First-principles data

Co₃Ir₄Ru in P4/mmm, no. 123, (110)-oriented surface, d_slab = 7.5 Å
functional: N12
total magnetic moment per atom: 0.55 μB per atom

wolframite-type ScTaO4 in P2/c, Pt substituting for Sc, 1 in 4
functional: LDA
remark: doubtful: it includes the strain energy of another functional's geometry
energy of substitution: 9.67 eV

Pd₄Mn in I4/m, no. 87
functional: vdW-DF-C09
remark: not the ground state
total magnetic moment per atom: 0.95 μB per atom

Ba2SiS5 in Cm
functional: PBEsol
mass density: 3.692 g/cm^3
mean nearest-neighbour (NN) spacing: 2.364 Å
unit-cell edge length a: 8.310 Å
b-axis length: 9.938 Å
c: 6.426 Å
cell angle beta (conventional cell): 128.3 degrees

Al₂In₂P₃As in P3m1, no. 156, neutral In vacancy (site 2 of 2), 32-atom host supercell
functional: DD-r²SCANH
remark: doubtful: the moment doesn't fit the electron count, so bands are partly filled on this k-mesh
calculated largest eigenvalue gap in the neighborhood of the Fermi level: 1.243 eV
calculated HOMO-LUMO energy gap ΔE_HL: 0.000 eV
total magnetization of the cell: 1.5 Bohr magnetons
highest spin moment of any atom: 0.348 Bohr magnetons

Al₇GaSb₈ in Pmm2, no. 25
functional: PBEsol
direction-averaged hole mass m_h (harmonic mean): 0.152 mₑ

Nb₂PdS₄Se₂ in C2/m, no. 12, two-dimensional (2D) nanosheet, 2-layer
functional: vdW-DF3-opt2
cleaving energy: 0.40 J/m^2

AlSc₃Te₆ in R3̄, no. 148
functional: PBEsol
ΔE_f: -1.00 eV atom⁻¹

Ni2CuAl3 in P21/m, neutral Cu-on-Ni antisite (site 1 of 2), 24-atom cell
functional: r2SCAN
N(E) within ~0.4 eV of E_F: 0.268 states/eV per atom

Zr₄ScSe₈ in R3̄m, no. 166, neutral C interstitial, 26-atom host supercell
functional: r²SCAN+SOC
N(E) within ~0.4 eV of E_F: 0.305 states/eV per atom

RhCo₃Mg₄Si₂ in Amm2, no. 38
functional: HSE06
N(E) within ~0.4 eV of E_F: 0.326 states/eV per atom

InZn₂Pt₉ in P4/mmm, no. 123, neutral Pt vacancy (site 1 of 4), 24-atom cell, chemical potentials of the pure elements
functional: PBEsol
energy of formation: 1.27 eV

Bi₂BaO₆ in P3̄1m, no. 162
functional: mBEEF
calculated smallest valence-to-conduction band gap at the same k-point: 2.052 eV
lab value: optical gap = 1.93 eV (diffuse reflectance)

WHfSi in Pnma, no. 62, Ga on the W site, substituted fraction x = 1/8
functional: HSE06
energy of substitution: 1.24 eV

GaRu₂W in P4/mmm, no. 123
functional: LDA
calculated bandgap: 0.00 eV

half-Heusler CdNaAs
functional: r2SCAN
ΔE_f: -0.48 eV atom⁻¹